Computed values

MACE-MPA-0 (machine-learned potential) run on RuCoPtNi (Pmmm) (remark: without LO-TO splitting) finished: highest optical phonon frequency at Γ = 210 cm-1